DFT results

1. a free-standing (10-10) film of 4 cation layers cut from wurtzite (P63mc) GaN, bare: r2SCAN+rVV10 (remark: not checked against measurements) surface stress along the cell's 3.19 Å edge (positive if tensile) -1.92 N/m, surface stress perpendicular to the cell's 3.19 Å edge (positive if tensile) -1.15 N/m, magnitude of the shear surface stress along the cell's 3.19 Å edge 0.00 N/m